Simulation summary

wurtzite ZnO doped with 8.33% Ca on the cation sites, (0001) film, biaxial strain ε = 0%, one quasi-random cation arrangement in a Zn44Ca4O48 cell by LDA (remark: not checked against measurements) → lattice constant a 3.231 angstrom, lattice parameter c 5.165 angstrom
the gas-phase reaction Li(NEtMe) → LiH + MeN=CHMe by PBE0-D3(BJ) (remark: not checked against measurements; the saddle lies below the separated products) → HTS − H_reactants at 298 K, single step 84.6 kJ mol⁻¹, activation entropy ΔS‡ at T = 298 K and p = 1 bar for a single step 5 J/(mol K)
clean Mo(110) surface, reaction MoOF4 → MoOF4* (between the inhibitors) at a full inhibitor layer of butanethiol (bound by BuSH → C4H9S* + ½ H2; 5.9 per nm²), less one molecule per cell,, slab cell with a surface area of 1.54 nm² by r2SCAN+rVV10 (remark: not checked against measurements; the inhibitors move aside, over an unknown barrier; the top may be a constrained point on the way into the layer) → transition-state energy relative to the separated reactants -1.38 eV
electron-induced dipolar dissociation of gaseous Zr(CF3)Cl3 into ZrCl3⁺ and CF3⁻ by PBE0-D3(BJ)//ωB97X-D3(BJ) (remark: not checked against measurements) → thermodynamic threshold energy at 0 K 8.98 eV
aqueous reaction with reactants H2O2 and GeF3(OSiH3) and products GeF3(OOH) and SiH3(OH), in pure water, 1 M undissociated molecules, continuum solvation only by DLPNO-CCSD(T)/CBS//B3LYP-D4 plus ωB97M-V/SMD solvation (remark: checked against only a few measurements) → reaction free energy at 25 °C 28.8 kJ mol⁻¹
gas-phase dissociative electron attachment e⁻ + SiMe(SiH3) → Si(SiH3) + CH3⁻ by B2GP-PLYP-D3(BJ)//ωB97X-D3(BJ) (remark: not checked against measurements) → thermodynamic threshold energy at 0 K 3.02 eV
beta-silicon nitride, oxygen in an interstitial position, q = +1, point group C1 by RPBE at r2SCAN's lattice → O–N bond length at the defect 1.340 angstrom
one Cr atom on a free-standing trigonal-prismatic (1H) MoS2 monolayer missing two adjacent S atoms from its upper face by r2SCAN+rVV10 (remark: not checked against measurements; assumes that the spin changes freely) → top-to-bottom penetration barrier (Eb) from the as-landed adsorbed state 3.12 eV, penetration barrier from below, relative to the landing site 2.26 eV